When Ti5Mn4Ru in #123 is calculated with r²SCAN, the principal EFG component V_zz at the Ru site is 0.59 ×10²¹ V/m², the Ru quadrupolar asymmetry parameter η_Q is 0.00, the abs(C_Q) for Ru is 6.53 MHz and the Ru NQR frequency ν_NQR (highest line) is 1.96 MHz.